Simulation summary

We ran ωB97M-V//ωB97X-D3(BJ) on the gas-phase ion-pair formation e⁻ + Mo(MeCp)(CO)(NO) → Mo(MeCp)(CO)⁺ + NO⁻ + e⁻ (remark: not checked against measurements) and found that its 0 K thermochemical threshold energy is 9.13 eV.